Calculated properties

Calculations on a periodically ordered alloy containing 1 N_As per 8 As lattice sites in gallium arsenide (GaAs) in F-43m (electrically neutral F-43m cell of Ga8As7N, tensile test along [111], fully relaxed apart from the imposed strain) with r²SCAN (remark: the structure may change to another form before the highest stress) yield a transverse strain (perpendicular to the load and to [1-10], at 20.3% tensile strain) of -1.4 % and a transverse strain (perpendicular to the load and to [1-10], at 21.6% tensile strain) of -1.4 %. With HSE06 on r2SCAN geometries, we obtain for a Zn atom (bonded to 4 O at 1.94 to 2.04 Å) (the higher in coupling of 2 such) in a-In–Ga–Zn–O with cation ratio In:Ga:Zn = 1:3:6 (quenched sample no. 6, free of defects) (remark: such values missed their lab check; a learned potential made the glass) a quadrupole coupling C_Q of ⁶⁷Zn of 18.2 MHz. Calculations on an O atom (bonded to 2 In and 2 Zn; 2.61 Å from the defect) at an O vacancy holding one H (charge -1; as H on metal; the missing O was bonded to 2 In and 1 Zn; nearest metals Zn at 1.9 Å, In at 2.1 Å, In at 2.2 Å, Zn at 2.6 Å and Zn at 2.9 Å) in amorphous In-Zn oxide (In:Zn = 1:3) with HSE06 on r2SCAN geometries (remark: such values missed their lab check; a learned potential made the glass; it may ionize in a larger cell; metals trap two of the electrons, and in HSE06 such forms are almost never as stable as charge +1) yield a quadrupole coupling C_Q of ¹⁷O of -1.87 MHz. Calculations on a surface O atom (bonded to H and 3 Zn; donating an H bond to O; 1.6 Å below the adsorbate-free surface's top heavy atom) beside reacted EtSH (split into C2H5S (on Zn) and H2O (with OH from the slab, with no bond to the surface)) on hydroxylated wurtzite ZnO(10-10) with 3.0 terminal OH, 3.0 bridging OH and 3.0 H2O per nm² (adsorption density 0.75 nm⁻²) with HSE06 ΔSCF on r2SCAN+rVV10 geometries (remark: its lab check passed, but had no case like this; other products may be lower) yield a core-level O 1s binding energy (from the vacuum level of the adsorbate-free surface, calibrated to one measured line) of 536.58 eV and a core-level O 1s binding-energy shift (relative to the substrate's own line) of 1.63 eV. Calculations on Co substituting for W at the coincidence interface of tetragonal WSi2(110) with Ti-terminated TiN(111) (one solute atom per 0.71 nm², matched at 4:9 surface cells, rotated by 0.2°, TiN strained by 1.2% and 0.4%) with RPBE (remark: the same calculation in r2SCAN missed its lab check; an idealized interface, with no sites tried inside the TiN; the conductor would break within itself first) yield a Rice-Wang change in the work of separation per solute atom (negative if embrittling) (solute on the TiN fracture surface) of 2.11 eV. With transition-state theory on HSE06-D3(BJ)//r2SCAN+rVV10 with a CCSD(T) cluster correction, we obtain for the etch step (*O)3SiCl + HCl(g) + H2O(g) → (*O)2SiCl2 + *OH + H2O(g) (HCl breaking the Si-O back bond, with H2O as the proton's relay) on OH-terminated SiO2(101) (α-cristobalite, single silanols, 4.9 OH nm⁻²) (A_cell = 1.63 nm²) (remark: r2SCAN+rVV10 missed its lab check on barriers; a higher saddle may lie on the way; a lower path may exist; a proton is already shared or passed in the adsorbed state) a log10 of the rate constant of crossing the barrier in s⁻¹ (from the adsorbed state, 25 °C) of -24.4, a log10 of the rate constant of crossing the barrier in s⁻¹ (from the adsorbed state, 250 °C) of -8.1 and a log10 of the rate constant of crossing the barrier in s⁻¹ (from the adsorbed state, 600 °C) of 0.7. With rev-vdW-DF2, we obtain for the band of the Hf-Cl stretch of Cl bonded to Hf (the higher in wavenumber of 2 such; one mode per cell) at the reacting site before the step HfCl3* → HfCl2* + Cl* (earlier: HfCl4 dissociates at its bond to Cl) on bare Si(100), with buckled dimers (p(2×2)) (1.2 nm² cell) a harmonic wavenumber of 383 cm-1. Calculations on an H atom (of a hydroxyl; nearest O at 0.974 and 2.38 Å; its O has In at 2.16 Å (which has 5 O), In at 2.24 Å (5 O), In at 2.65 Å (5 O)) at an O vacancy holding two H (charge +2; as one H on metal and a hydroxyl; the missing O was bonded to 2 In, 1 Ga and 1 Zn; nearest metals Zn at 2.0 Å, In at 2.2 Å, In at 2.3 Å, Ga at 2.5 Å and In at 3.4 Å) in a-In–Ga–Zn–O with cation ratio In:Ga:Zn = 1:2:1 with HSE06 on r2SCAN geometries (remark: such values missed their lab check, which had only other elements; a learned potential made the glass) yield a quadrupole coupling C_Q of ²H of 0.277 MHz and a field-gradient asymmetry η of 0.05. Calculations on the etch step (*Ge)(*GeF)GeF2 + HF(g) → (*Ge)GeF3 + *GeHF (HF breaking the Ge-Ge chain bond; once the site has reacted with 1 F2) on (110) surface of germanium with every outermost atom terminated by a single fluorine atom (A_cell = 1.36 nm²) with transition-state theory on r2SCAN+rVV10 (remark: this method missed its lab check on barriers) yield a log10 of the rate of crossing the barrier in s⁻¹ (from the gas at 1 Torr, per free site, 25 °C) of -12.5, a log10 of the rate of crossing the barrier in s⁻¹ (from the gas at 1 Torr, per free site, 250 °C) of -5.7, a log10 of the rate of crossing the barrier in s⁻¹ (from the gas at 1 Torr, per free site, 600 °C) of -2.0, a log10 of the rate constant of crossing the barrier in s⁻¹ (from the adsorbed state, 25 °C) of -9.9, a log10 of the rate constant of crossing the barrier in s⁻¹ (from the adsorbed state, 250 °C) of -0.1 and a log10 of the rate constant of crossing the barrier in s⁻¹ (from the adsorbed state, 600 °C) of 5.1. With r2SCAN+rVV10//rev-vdW-DF2, we obtain for adsorbed atomic Ta on Al-terminated Al3Ta(110) precovered with 2.9 × 10¹⁴ I atoms/cm² (slab cell with a surface area of 1.4 nm²) (remark: the same calculation in rev-vdW-DF2 missed its lab check on clean surfaces; an adsorbed state may be short-lived) a formation energy (against Ta(s)) of 0.86 eV and a change in adsorption energy from the clean surface (positive if weaker) of -1.55 eV. With HSE, we obtain for interstitial O near the interface of SiO2 on the polar faces of GaN (5.1 Å into the GaN from interface 2, the N face, (000-1), of GaN against SiO2, bonded to 4 Ga at charge +2, bonded to 3 Ga at charge -2) (remark: one site in one model; a metastable level; includes a wider rearrangement of the stack; the defect moves or rebonds away from this site; this method missed its lab check) a transition level above valence band of GaN (+2/0) of 1.57 eV. Calculations on the band of the wag of NH2 bonded to Al (mixed with the torsion of NH3 bonded to Al; torsion of NH2 bonded to Al; the 4th highest in wavenumber of 4 such; 2 modes per cell) on AlN(0001), with NH2 on three in four of the top Al atoms and NH3 on the rest (1.0 nm² cell) with rev-vdW-DF2 (remark: the slab has an unscreened polarization field) yield a harmonic wavenumber (intensity-weighted mean) of 559 cm-1. Calculations on an ordered monolayer of the thiol C11H24S (R-SH → RS* + H*, R = undecyl, H* on a surface anion) on clean rutile TiO2 (110) surface (5.23 × 10¹⁴ molecules/cm², 2 per cell) with optB88-vdW on rev-vdW-DF2 geometries (remark: not checked against measurements; sensitive to the slab's thickness; not every molecule is bonded to the surface; protons moved, so the layer isn't quite the equation's product) yield a reaction energy per molecule (from the uncoated surface and the gas, negative if favourable) of -1.93 eV. With RPBE//rev-vdW-DF2, we obtain for the reaction Ru(Me-amd)2(CO)* → Ru(Me-amd)2* + CO* on Al/Ru-terminated RuAl(110) (Me-amd: N,N'-dimethylacetamidinate) (remark: this method puts whole depositions too far uphill) a reaction energy (each species adsorbed separately) of -1.15 eV. With HSE06//r2SCAN+rVV10, we obtain for the initially bare amorphous InGaZnO4 surface at an adsorbed HBr coverage of 7.7 nm⁻² (1.16 nm² slab cell) (remark: a rebuilt layer, which a real surface needn't reach; one patch of a glass that a learned potential made) a lowest unoccupied level of the slab's upper half (relative to vacuum) of -5.75 eV. With CCSD(T)//ωB97X-D3(BJ), we obtain for the gas-phase ion-pair formation e⁻ + Te(NEt2)(OH) → Te(NEt2)⁺ + OH⁻ + e⁻ (remark: not checked against measurements; a ground state's spin is unsure) a thermochemical threshold energy at 0 K of 8.20 eV. With r²SCAN, we obtain for Al_Si–C_Si in beta-silicon nitride in P6_3/m (total magnetic moment 0 μB for q = -1 and 1 μB for q = -2) (remark: the pair isn't bound at some charges; from an extrapolated curve; such barriers missed their lab check, and real ones can be far lower) a Marcus capture barrier (electron capture at charge -1) of 0.03 eV and a Marcus capture barrier (hole capture at charge -2) of 0.76 eV. Calculations on the reaction La-O + H2 → La-H + H-O of one molecule with one La-O bond in glassy LaAlO3 (at one 2.79 Å bond chosen for a low-lying TS, where the attacked La has 6 O neighbors and the leaving O has 4 La, at 87°, 127° and 130° to the bond) with r2SCAN+rVV10 (remark: barely checked against measurements; a learned potential made the glass; probably about 0.2 eV too low, to judge by coupled cluster on molecules; the search is unsure in glasses with a metal; the attacked bond doesn't fully break) yield a transition-state energy (relative to the free gas and the empty glass) of 0.28 eV and an activation barrier (from the molecule's lowest state beside the bond) of 0.30 eV. Calculations on Mg at the symmetric (11-21)[1-100] tilt GB in Ru (hcp) (on Ru sites, solute coverage 1.19 atoms/nm²) with r2SCAN + Landauer transport (remark: this method missed its lab check on pure metals' clean boundaries; may not be converged) yield a specific resistance added to the clean boundary's of 0.108 fΩ m², a specific resistance of 0.505 fΩ m², a mean electron reflection probability of 44.1 % and a Landauer conductance per area of 0.8748 ×10¹⁵ S/m². Calculations on an O atom (bonded to 4 In; 3.70 Å from the defect) at an O vacancy holding two H (charge 0; as two H on metals; the missing O was bonded to 3 In and 1 Ga; nearest metals In at 2.1 Å, Ga at 2.2 Å, In at 2.3 Å, In at 2.4 Å and In at 3.3 Å) in amorphous In-Ga oxide (In:Ga = 3:1) with r²SCAN (remark: such values missed their lab check; a learned potential made the glass) yield a quadrupole coupling C_Q of ¹⁷O of -1.69 MHz and a field-gradient asymmetry η of 0.72. With rev-vdW-DF2//r2SCAN+rVV10, we obtain for the reaction Ru(EtCp)2 → Ru(EtCp)* + EtCp* (dissociative adsorption) on uncovered Ir(111) surface (in-plane supercell area 1.02 nm²) (remark: not checked against measurements) a reaction energy (from the separated reactants to the product) of -2.77 eV and a reaction energy (from the separated reactants to the product, at the best site found) of -2.90 eV. With PBEsol on HSE06 geometries, we obtain for N_O–v_Al in theta-alumina (charge -3, spin 1/2, on the Al site with 4 O at a mean 1.77 Å and the O site with 3 Al at a mean 1.83 Å, about Cs symmetry, nucleus: Al with 5 O at 1.87 to 2.06 Å and 1 N at 1.92 Å, 1.92 Å from the atom with the most spin, mean of 2 alike) a quadrupole coupling eQVzz/h of ²⁷Al of -6.72 MHz and a net spin on the atom (in its Voronoi cell) of 0.002 electrons. With r2SCAN+rVV10//rev-vdW-DF2, we obtain for the reaction HCOOH* → HCOO* + H* on Mo(110) precovered with 5.3 I per nm² (1.12 nm² cell) (remark: the same calculation in rev-vdW-DF2 missed its lab check on clean surfaces' barriers; the layer rearranges into a higher form than its reference, and a lower one may exist) an activation barrier from the adsorbed reactant of 0.38 eV, a reverse activation barrier from the separately adsorbed products of 1.52 eV and an energy of the transition state less that on the clean surface, both relative to the gas of 0.61 eV. With r2SCAN+rVV10, we obtain for the reaction Hf* + 4 F* + 2 Hdmae(g) → Hf vacancy + HfF2(dmae)2(g) + 2 HF(g) (dmae = 2-dimethylaminoethoxide) at a top Hf atom (originally bonded to 6 F; already out on the surface, 6.3 Å from its lattice site) on fluorinated monoclinic HfO2(-111), with 18.3 F per nm² (in a rebuilt form of the surface, 1.31 nm² cell) (remark: this method missed its lab check on which materials etch; the last uptake includes an O atom's return to its site; the surface has many rebuilt forms, and lower ones may exist; the surface is metastable, as it has a lower form) an overall reaction energy per atom removed of 2.19 eV. Calculations on the reaction SiH2Cl2* → SiH2Cl* + Cl* on Si-terminated tetragonal WSi2(112) precovered with 4.8 CH3 per nm² (1.24 nm² cell) with harmonic transition-state theory on rev-vdW-DF2 (remark: this method missed its lab check on clean surfaces' barriers; the barrier may be too high, as the path starts above the reactants' lowest state; the layer rearranges into a higher form than its reference, and a lower one may exist) yield a log10 of the forward rate constant in s⁻¹ (200 °C) of -4.6, a log10 of the forward rate constant in s⁻¹ (300 °C) of -1.7, a log10 of the forward rate constant in s⁻¹ (400 °C) of 0.3 and a log10 of the reaction probability per collision from the gas (300 °C, if the layer doesn't block it) of -15.7. With HSE06 on r2SCAN geometries, we obtain for an O atom (bonded to 1 In, 1 Ga and 1 Zn; to 2 In, 1 Ga and 1 Zn without the defect; 2.79 Å from the defect) at interstitial H (charge +1; as a hydroxyl; nearest metals Ga at 2.3 Å, In at 2.5 Å, Ga at 2.8 Å, In at 2.9 Å and Zn at 3.0 Å) in a-In–Ga–Zn–O with cation ratio In:Ga:Zn = 5:1:3 (remark: such values missed their lab check; a learned potential made the glass; includes a lasting rearrangement of the glass) a quadrupole coupling C_Q of ¹⁷O of 4.96 MHz. Calculations on the reaction Al(CH3)3* → Al(CH3)2* + CH3* on Al/Ni-terminated NiAl(110) precovered with 1.2 dmap per nm² (1.64 nm² cell, dmap: 1-dimethylamino-2-propoxide) with rev-vdW-DF2 (remark: this method missed its lab check on clean surfaces' barriers; counts from the reactant's rearranged layer; the top may be too high, as its layer is in a higher form than the reactant's; the search may have missed a lower arrangement of the layer) yield an energy of the transition state relative to the gas-phase reactant of -0.58 eV. Calculations on N-doped Si3Ge (P-4m2, 0.521% of Si sites substituted, 1.9×10²⁰ cm⁻³) (ordered alloy, periodic neutral dopants, site beside 4 Si, r2SCAN lattice of the undoped material, site symmetry m, SOC not included) with LAK on r2SCAN geometries (remark: not checked against measurements; other states lie between the host-like edges) yield a calculated change in the band gap on doping (between the host-like band edges) of 0.005 eV. With r²SCAN, we obtain for a regular Al-O bond near the interface of Al2SiO5-covered GaN(0001) (1.1 Å into the amorphous Al2SiO5 from interface 2, the N face, (000-1), of GaN against Al2SiO5, total charge 0, reaction: Al-O + H2 → Al-H + H-O) (remark: one path at one site in one model; the bonds that change differ from those named; the products have a lower arrangement; only H's modes are counted, with one too many at the saddle; not checked against measurements) a zero-point correction to the forward barrier (with hydrogen) of 0.026 eV, a zero-point correction to the forward barrier (with deuterium) of 0.019 eV, a zero-point correction to the reverse barrier (with hydrogen) of -0.012 eV, a zero-point correction to the reverse barrier (with deuterium) of -0.009 eV, a zero-point correction to the reaction energy (with hydrogen) of 0.039 eV and a zero-point correction to the reaction energy (with deuterium) of 0.027 eV. With ωB97X-D3(BJ), we obtain for the gas-phase ligand exchange Mo(CH3)F5 + Al(CH3)3 → Mo(CH3)2F4 + Al(CH3)2F a Mo-C distance (new bond in the first product) of 2.09 Å, a Mo-C Mayer bond order (new bond in the first product) of 1.12, a Hirshfeld charge on the Mo in the first product of 0.97 e, a Al-F distance (new bond in the second product) of 1.67 Å, a Al-F Mayer bond order (new bond in the second product) of 1.06 and a Hirshfeld charge on the Al in the second product of 0.65 e. With PBEsol ΔSCF on r2SCAN+rVV10 geometries, we obtain for an F atom (in F2S; bonded to S; F-S 1.62 Å) of reacted SF4 (split into F2S (on Ni) and 2 × F (on Si)) on bare NiSi(010), in the setting Pnma, whose b is the shortest axis (coverage 0.89 per nm²) (remark: not checked against measurements; the thin slab distorts; the surface is metastable, as it has a lower form; other products may be lower) a core-level F 1s binding-energy shift (relative to F bonded to S in gaseous SF4, a mean over 4 such atoms, after adding the adsorbate-free surface's work function) of -3.93 eV. Calculations on an In atom (bonded to 5 O; to 6 O without the defect; 2.57 Å from the defect) at an O vacancy (charge +2; the missing O was bonded to 4 In; nearest metals In at 2.1 Å, In at 2.1 Å, In at 2.6 Å, In at 3.0 Å and In at 3.5 Å) in non-crystalline In2O3 with r²SCAN (remark: not checked against measurements; a learned potential made the glass; without the cell's charged background, about 0.2 eV higher per unit of positive charge; with the core hole its sign may differ) yield an initial-state In 1s binding-energy shift (relative to its element's mean in the defect-free film) of 0.50 eV and an initial-state In 1s binding-energy shift (relative to the same atom without the defect) of 0.25 eV.